First-principles data

Compound & Space group & Functional & Lowest optical phonon at the zone centre (negative if imaginary) [cm⁻¹] \\
\hline
InZr4SiN2 & P-6m2 & PET-OMat-S (machine-learned potential) & 69.92 \\